First-principles data

compound	system	method	remark	N Bader charge averaged over 2 atoms located 3.1 Å from the center of the defect [e]	Bader charge of one Si atom 3.1 Å from the defect center [e]	Bader charge of one Si atom 3.2 Å from the defect center [e]	N Bader charge averaged over 2 atoms located 3.4 Å from the center of the defect [e]	Bader charge of one N atom 3.5 Å from the defect center [e]
beta-Si₃N₄	Hf_Si-V_N, charge state +1, at the N site with 3 Si neighbors at 1.73 Å	r²SCAN	the vacancy's electrons may be shared out unevenly	-2.29	3.09	3.09	-2.30	-2.31